DFT results

| crystal | space group | case | functional | work function φ [eV] | observed |
|---|---|---|---|---|---|
| In | Im-3m | (001) surface, 5.7 Å film | DFT-PBE | 4.00 | In (tetragonal, I4/mmm): work function 4.12 eV |